The (001) facet of LuMoO<sub>4</sub>F [P2<sub>1</sub>/c, No. 14] was studied in r2SCAN, where its surface energy equals 0.62 J/m^2.
SrCaSc<sub>2</sub>O<sub>5</sub> (strontium calcium scandium oxide) [P2<sub>1</sub>/m, No. 11] was studied in r2SCAN, where its theoretical density equals 4.26 g/cm^3, its energy relative to competing phases equals 42 meV/atom and its E<sub>coh</sub> per atom equals 6.41 eV per atom.
IrO2 [P-3m1] was studied in r2SCAN (remark: the magnetic order is undecided), where its maximum atomic magnetic moment μ<sub>max</sub> equals 0.18 Bohr magnetons, its saturation magnetization equals 0.13 T, its absolute spin polarisation at the Fermi level equals 7 % and its FM stabilisation energy against the most favourable competing order equals 1.3 meV per magnetic atom.
Within r2SCAN, PmMn2Ge2 [I4/mmm] is found to have a shear modulus of 56 GPa and an elastic modulus (E) of 136 GPa.
SbI<sub>2</sub>Cl [P1, No. 1] was studied in r2SCAN+rVV10, where its shear modulus equals 5 GPa and its elastic modulus (E) equals 12 GPa.
Mn<sub>3</sub>MoN<sub>4</sub> (manganese molybdenum nitride) [R-3m, No. 166] was studied in r2SCAN, where its E<sub>f</sub> equals -0.61 eV per atom.
Pd<sub>5</sub>Te<sub>3</sub> (palladium telluride) [P321, No. 150] was studied in r2SCAN+rVV10, where its net spin moment equals 0.00 Bohr magnetons per atom.
Al<sub>2</sub>NbO<sub>5</sub> (aluminum niobium oxide) [P2, No. 3] was studied in r2SCAN, where its E<sub>f</sub> equals -3.07 eV per atom.